{"formula": "AlH(CH3)2* + CuI* → AlH(CH3)2I* + Cu* on Al/Cu-terminated η2-CuAl(001) (b < c < a setting)", "xc": "rev-vdW-DF2", "transition-state Cu–I bond length for the bond being broken [Å]": 4.05, "d(Al–I) at the transition state for the incipient bond [Å]": 2.86, "imaginary frequency of the transition state (magnitude, rigid slab) [cm^-1]": 56, "q_ads(TS), net Bader charge [e]": -1.44, "zero-point energy contribution to the forward activation barrier [eV]": -0.01}